Hf–O bond cleavage by HCl in the hafnium silicate cluster model HfF3-OSi(OH)3 in aqueous solution, with 3 extra waters treated explicitly, 1 mol L⁻¹ preassembled etchant, metal first coordinates the incoming group
functional: B3LYP-D4/C-PCM
remark: this method missed its lab check; the metal has fewer neighbors than in many solids, so may react far more easily than its film; the metal may hold too few waters; ωB97M-V's barriers on metals are below measured ones; forms with a further bridge, which can be much lower, were left out
free energy rise between the two structures that determine the ωB97M-V barrier (25 °C): 52.5 kJ/mol